Simulation summary

a-In–Ga–Zn–O with cation ratio In:Ga:Zn = 1:2:1, O atom (bonded to 1 In and 2 Ga at 1.85 to 2.19 Å), defect-free, melt-quenched sample 5; DFT (r2SCAN) (remark: such values missed their lab check; a learned potential made the glass); ¹⁷O NMR quadrupolar coupling parameter C_Q -3.67 MHz; EFG asymmetry parameter η 0.25
near-interface N vacancy in Si$_3$N$_4$/GaN(1$\bar{1}$00), Si$_3$N$_4$ (amorphous), 1.3 Å in from interface 2, site with silicon coordination 3, μ$_e$ at the GaN valence band top, energy referred to N$_2$ molecules; hybrid DFT (HSE06) (remark: one site in one model; the defect moves or rebonds away from this site; not converged with the cell's size; not checked against measurements); formation energy for a defect charge of +3 -4.53 eV; formation energy for a defect charge of +2 -2.57 eV
amorphous Si3N4 with 4.3 NH2 and 4.3 NH per nm², etch step (*N)SiF3 + HF(g) → *NH + SiF4(g) (HF breaking the last Si-N back bond; once the site has reacted with 2 HF), at the Si that starts bonded to F at 1.57, F at 1.58, F at 1.59 and N at 1.68 Å, whose 1.68 Å bond breaks, 1.16 nm² cell; r2SCAN+rVV10 (remark: this method missed its lab check on barriers; a higher saddle may lie on the way; its edge-sharing tetrahedra may be unusually reactive; one patch of a glass that a learned potential made; one site of one small amorphous model; the reference surface relaxed to a lower form; the surface is metastable, as it has a lower form); forward barrier from the adsorbed state 1.66 eV; TS energy relative to isolated reactants 0.82 eV; backward barrier from the surface-bound products 2.00 eV
oxygen vacancy in amorphous Ga–Zn–O (Ga:Zn = 1:1), averaged over sites; DFT (r2SCAN) (remark: a learned potential made the glass; not checked against measurements; the RPA puts such levels lower in energy); (0/2+) defect level below the bottom of the conduction band 0.09 eV; (+2/0) charge transition level below the conduction band minimum, after any downhill hop in each charge state -0.08 eV
a-In–Ga–Zn–O with cation ratio In:Ga:Zn = 1:4:1, O atom (bonded to 1 Ga and 3 Zn; 2.85 Å from the defect) at interstitial H (charge -1; as a hydroxyl; nearest metals Ga at 2.4 Å, Ga at 2.5 Å, Ga at 2.6 Å, Ga at 3.0 Å and In at 3.1 Å); LAK on r2SCAN geometries (remark: such values missed their lab check; a learned potential made the glass; metals trap two of the electrons, and in HSE06 such forms are almost never as stable as charge +1); ¹⁷O NMR quadrupolar coupling parameter C_Q -3.40 MHz
regular Si-Si bond with added H and F near the interface of SiO2 on Si(001) (model 3), 1.6 Å from interface 1 on the Si side; HISS (remark: one site in one model; the defect moves or rebonds away from this site; its depth differs with its charge; not checked against measurements); energy to remove the bound H and F as free atoms at constant charge +1 7.64 eV
α-quartz silica [P3$_2$21], germanium-for-silicon substitution next to a magnesium-for-silicon substitution, charge -1, spin 1/2, about C1 symmetry, nucleus: O with 1 Ge at 1.74 Å and 1 Mg at 1.97 Å, with the most spin; hybrid DFT (HSE06) (remark: HSE06, which gave the structure, may spread the hole too far); ¹⁷O Fermi contact term -43.5 MHz; axial component of the ¹⁷O hyperfine tensor, (A∥ − A$_{iso}$)/2 -86.0 MHz; ¹⁷O quadrupolar coupling constant C$_Q$ 9.06 MHz; EFG asymmetry parameter η 0.70; spin-up minus spin-down electron count in the atom's Voronoi cell 0.560 electrons; net s-electron spin within the atom's projector augmented-wave sphere 0.009 electrons
O vacancy with added NH near the Al$_2$O$_3$/Si(001) interface, 0.2 Å into the amorphous Al$_2$O$_3$ from interface 1, the upper (001) face of silicon against Al$_2$O$_3$; hybrid DFT (HSE06) (remark: one site in one model; the passivant doesn't stay bonded at the defect; its rebonding leaves an atom further out short of a bond); net spin magnetic moment in charge state -2 0.00 Bohr magnetons